{"formula": "MgPbS2", "sg": "Pmmn", "case": "(010) surface, t_film = 17.1 Å", "xc": "GGA-PBEsol", "γ_surf [J m⁻²]": 0.19}
{"formula": "β-niobium subnitride", "sg": "P-31m", "case": "(10-10) surface, t_film = 13.7 Å", "xc": "r²SCAN", "remark": "doubtful: it includes the strain energy of another functional's geometry", "γ_surf [J m⁻²]": 2.86}
{"formula": "cesium hexaiodostannate(IV) double perovskite", "case": "(111) surface, t_film = 20.9 Å", "xc": "GGA-PBE", "γ_surf [J m⁻²]": 0.04}
{"formula": "LiRh2As", "sg": "Fm-3m", "case": "(110) surface, 4.1 Å film", "xc": "r²SCAN", "γ_surf [J m⁻²]": 1.15}
{"formula": "TaW2Mo2", "sg": "C2/m", "case": "(100) surface, t_film = 6.5 Å", "xc": "r²SCAN", "γ_surf [J m⁻²]": 3.73}
{"formula": "ordered CdS0.25Se0.75", "sg": "Cm", "case": "(010) surface, t_film = 10.8 Å", "xc": "GGA-PBE", "γ_surf [J m⁻²]": 0.25}
{"formula": "Zr3CN", "sg": "R-3", "case": "(0001) surface, 15.8 Å film", "xc": "PET-OMat-S (machine-learned potential)", "γ_surf [J m⁻²]": 2.62}
{"formula": "TiTaAl4", "sg": "Amm2", "case": "(010) surface, t_film = 3.9 Å", "xc": "GGA-PBE", "remark": "doubtful: it includes the strain energy of another functional's geometry", "γ_surf [J m⁻²]": 1.78}
{"formula": "Li2TaNbO6", "sg": "R-3", "case": "(11-20) surface, 5.2 Å film", "xc": "MACE-MPA-0+D3(BJ) (machine-learned potential)", "γ_surf [J m⁻²]": 1.14}
{"formula": "rock-salt magnesium monoxide", "case": "(001) surface, t_film = 8.3 Å", "xc": "GGA-PBE", "remark": "doubtful: it includes the strain energy of another functional's geometry", "γ_surf [J m⁻²]": 0.76, "observed": "surface energy = 1.2 J/m² ((001) face, extrapolated to 0 K)"}
{"formula": "Mn2Fe3", "sg": "Fmmm", "case": "(010) surface, t_film = 3.9 Å", "xc": "optB88-vdW", "remark": "doubtful: it includes the strain energy of another functional's geometry", "γ_surf [J m⁻²]": 2.80}
{"formula": "copper", "sg": "Fm-3m", "case": "(001) surface, t_film = 7.2 Å", "xc": "GGA-PBEsol", "remark": "doubtful: it includes the strain energy of another functional's geometry", "γ_surf [J m⁻²]": 1.79, "observed": "Cu (Fm-3m): mean surface energy = 1.65 J/m²"}
{"formula": "Ni3Al4", "sg": "C2/m", "case": "(001) surface, t_film = 9.0 Å", "xc": "GGA-PBEsol", "γ_surf [J m⁻²]": 1.62}
{"formula": "NbMo", "sg": "Cmmm", "case": "(010) surface, t_film = 4.6 Å", "xc": "PET-OMat-S (machine-learned potential)", "γ_surf [J m⁻²]": 2.37}
{"formula": "hafnium silicon telluride", "sg": "P4/nmm", "case": "(100) surface, t_film = 5.5 Å", "xc": "GGA-PBE", "γ_surf [J m⁻²]": 1.41}
{"formula": "C49 hafnium disilicide", "sg": "Cmcm", "case": "(001) surface, t_film = 5.5 Å", "xc": "GGA-PBEsol", "γ_surf [J m⁻²]": 1.86}